hybrid DFT (HSE06) predicts that Ag_i point defect near the interface of a-HfO$_{2}$ on a-InGaZn$_{4}$O$_{7}$ (in a-InGaZn$_{4}$O$_{7}$, 3.7 Å from interface 2, nearest neighbours 4 O (q = +5) and 3 O + 3 Zn (q = +1)) (remark: one site in one model; a metastable level; the glass itself may hold the carrier; includes a wider rearrangement of the stack; the defect moves or rebonds away from this site; its depth differs with its charge) has a thermodynamic charge-state transition energy (+2/+1) measured from the valence band top of amorphous InGaZn$_{4}$O$_{7}$ of 0.71 eV, a separation between the amorphous InGaZn$_{4}$O$_{7}$ conduction-band edge and the +2/+1 trap level, E$_{C}$ − E$_{t}$ of 1.76 eV, a thermodynamic charge-state transition energy (+2/+1) measured from the valence band top of amorphous HfO$_{2}$ of 0.74 eV and a separation between the amorphous HfO$_{2}$ conduction-band edge and the +2/+1 trap level, E$_{C}$ − E$_{t}$ of 4.81 eV.
hybrid DFT (HSE06) gives near-interfacial V_O defect with one N atom added, a-Al$_{2}$O$_{3}$ on a-InGaZn$_{4}$O$_{7}$ (a-Al$_{2}$O$_{3}$ side of interface 1, d = 1.9 Å) (remark: one site in one model; the glass itself may hold the carrier; includes a wider rearrangement of the stack; this method missed its lab check) a thermodynamic charge-state transition energy (+5/+4) measured from the valence band top of amorphous InGaZn$_{4}$O$_{7}$ of 0.43 eV.